DFT results

According to r2SCAN, orthorhombic MgAgAs [Pnma, #62] has an interband ε2 at 0.5 eV of 3.7, an interband ε2 at 0.75 eV of 3.7, an interband ε2 at 1 eV of 3.9, an interband ε2 at 1.25 eV of 4.3, an interband ε2 at 1.5 eV of 5.1 and an interband ε2 at 2 eV of 13.

According to r2SCAN, monoclinic Li5Mg7 [C2/m, #12] has an interband ε2 at 3 eV of 4.1 and an interband ε2 at 5 eV of 0.70.

At the r2SCAN level, monoclinic Ca2La2RhPt2 [C2/m, #12] shows an interband ε2 at 0.5 eV of 44, an interband ε2 at 0.75 eV of 36, an interband ε2 at 1 eV of 26, an interband ε2 at 1.25 eV of 18, an interband ε2 at 1.5 eV of 17 and an interband ε2 at 2 eV of 15.

At the r2SCAN level, tetragonal La2AgGa [P4/mmm, #123] shows an interband ε2 at 3 eV of 9.4 and an interband ε2 at 5 eV of 6.9.

According to r2SCAN, tetragonal V3Cr2Fe [P4/mmm, #123] has an interband ε2 at 3 eV of 29 and an interband ε2 at 5 eV of 9.7.

According to r2SCAN+rVV10, As10Te3 [R-3m] has an interband ε2 at 3 eV of 23 and an interband ε2 at 5 eV of 6.1.

At the r2SCAN level, hexagonal CoZn3 [P63/mmc, #194] shows an interband ε2 at 3 eV of 18 and an interband ε2 at 5 eV of 9.0.

According to r2SCAN, rhombohedral Sc3Hf5As8 [R-3m, #166] has an interband ε2 at 3 eV of 10 and an interband ε2 at 5 eV of 11.

According to r2SCAN, orthorhombic Hf2AuB2 [Cmmm, #65] has an interband ε2 at 0.5 eV of 29, an interband ε2 at 0.75 eV of 22, an interband ε2 at 1 eV of 22, an interband ε2 at 1.25 eV of 14, an interband ε2 at 1.5 eV of 13 and an interband ε2 at 2 eV of 9.4.

At the r2SCAN level, cubic InGa3 [Fm-3m, #225] shows an interband ε2 at 3 eV of 3.0 and an interband ε2 at 5 eV of 0.68.

At the r2SCAN level, Ca3In2Sn [Cmmm] shows an interband ε2 at 0.5 eV of 46, an interband ε2 at 0.75 eV of 87, an interband ε2 at 1 eV of 43, an interband ε2 at 1.25 eV of 30, an interband ε2 at 1.5 eV of 21 and an interband ε2 at 2 eV of 11.

At the r2SCAN level, tetragonal WNi9Ge2 [P4/mmm, #123] shows an interband ε2 at 0.5 eV of 40, an interband ε2 at 0.75 eV of 49, an interband ε2 at 1 eV of 51, an interband ε2 at 1.25 eV of 54, an interband ε2 at 1.5 eV of 53 and an interband ε2 at 2 eV of 27.

At the r2SCAN level, cubic Ba2GaSn6 [Fm-3m, #225] shows an interband ε2 at 0.5 eV of 44, an interband ε2 at 0.75 eV of 58, an interband ε2 at 1 eV of 69, an interband ε2 at 1.25 eV of 44, an interband ε2 at 1.5 eV of 28 and an interband ε2 at 2 eV of 29.

According to r2SCAN, orthorhombic BaGe6 [Cmcm, #63] has an interband ε2 at 0.5 eV of 20, an interband ε2 at 0.75 eV of 9.5, an interband ε2 at 1 eV of 11, an interband ε2 at 1.25 eV of 10, an interband ε2 at 1.5 eV of 11 and an interband ε2 at 2 eV of 22.

According to r2SCAN, MgPtP [Pmc21] has an interband ε2 at 0.5 eV of 8.9, an interband ε2 at 0.75 eV of 3.7, an interband ε2 at 1 eV of 3.5, an interband ε2 at 1.25 eV of 4.3, an interband ε2 at 1.5 eV of 6.6 and an interband ε2 at 2 eV of 19.

At the r2SCAN level, tetragonal La2AgZn7 [P-4m2, #115] shows an interband ε2 at 3 eV of 5.2 and an interband ε2 at 5 eV of 7.3.

At the r2SCAN level, trigonal Sc4CBi2N [P-3m1, #164] shows an interband ε2 at 0.5 eV of 41, an interband ε2 at 0.75 eV of 40, an interband ε2 at 1 eV of 33, an interband ε2 at 1.25 eV of 25, an interband ε2 at 1.5 eV of 14 and an interband ε2 at 2 eV of 12.

At the r2SCAN level, orthorhombic Nb12PtAu3 [Pmmm, #47] shows an interband ε2 at 3 eV of 17 and an interband ε2 at 5 eV of 9.4.

According to r2SCAN, tetragonal Mo2AlSi3 [P4mm, #99] has an interband ε2 at 0.5 eV of 21, an interband ε2 at 0.75 eV of 13, an interband ε2 at 1 eV of 7.3, an interband ε2 at 1.25 eV of 9.2, an interband ε2 at 1.5 eV of 9.7 and an interband ε2 at 2 eV of 9.2.

According to r2SCAN, Sr5Zn4 [C2/m] has an interband ε2 at 3 eV of 3.4 and an interband ε2 at 5 eV of 2.8.

According to r2SCAN, tetragonal LaZrNi2 [P4/mmm, #123] has an interband ε2 at 0.5 eV of 45, an interband ε2 at 0.75 eV of 40, an interband ε2 at 1 eV of 28, an interband ε2 at 1.25 eV of 27, an interband ε2 at 1.5 eV of 19 and an interband ε2 at 2 eV of 17.

At the r2SCAN level, monoclinic Sc2MgSn3 [C2/c, #15] shows an interband ε2 at 3 eV of 16 and an interband ε2 at 5 eV of 8.4.

According to r2SCAN, cubic HfMnRuPt [F-43m, #216] has an interband ε2 at 3 eV of 16 and an interband ε2 at 5 eV of 11.

At the r2SCAN level, tetragonal Hf2WGa2 [P4/mbm, #127] shows an interband ε2 at 3 eV of 15 and an interband ε2 at 5 eV of 7.9.

According to r2SCAN, monoclinic Er5S7 [C2/m, #12] has an interband ε2 at 3 eV of 0.46 and an interband ε2 at 5 eV of 8.6.

At the r2SCAN level, tetragonal Pt7SnP2 [I4/mmm, #139] shows an interband ε2 at 0.5 eV of 52, an interband ε2 at 0.75 eV of 35, an interband ε2 at 1 eV of 48, an interband ε2 at 1.25 eV of 50, an interband ε2 at 1.5 eV of 35 and an interband ε2 at 2 eV of 21.

According to r2SCAN, RuPt5 [P4/mmm] has an interband ε2 at 0.5 eV of 269, an interband ε2 at 0.75 eV of 129, an interband ε2 at 1 eV of 63, an interband ε2 at 1.25 eV of 41, an interband ε2 at 1.5 eV of 31 and an interband ε2 at 2 eV of 24.

According to r2SCAN+rVV10, cubic AgHf4Te8 [F-43m, #216] has an interband ε2 at 0.5 eV of 1.8, an interband ε2 at 0.75 eV of 2.2, an interband ε2 at 1 eV of 4.4, an interband ε2 at 1.25 eV of 6.3, an interband ε2 at 1.5 eV of 11 and an interband ε2 at 2 eV of 14.

According to r2SCAN, tetragonal Sc4TcTl3 [P4/mmm, #123] has an interband ε2 at 3 eV of 16 and an interband ε2 at 5 eV of 8.0.

According to r2SCAN, orthorhombic Pd2Pt5Sb [Pbam, #55] has an interband ε2 at 0.5 eV of 127, an interband ε2 at 0.75 eV of 88, an interband ε2 at 1 eV of 56, an interband ε2 at 1.25 eV of 40, an interband ε2 at 1.5 eV of 34 and an interband ε2 at 2 eV of 23.

According to r2SCAN, La12Ru3In2 [I4/mmm] has an interband ε2 at 0.5 eV of 68, an interband ε2 at 0.75 eV of 50, an interband ε2 at 1 eV of 44, an interband ε2 at 1.25 eV of 40, an interband ε2 at 1.5 eV of 34 and an interband ε2 at 2 eV of 23.

At the r2SCAN level, Ba2Pt4CuIn3 [P-4m2] shows an interband ε2 at 3 eV of 8.6 and an interband ε2 at 5 eV of 4.6.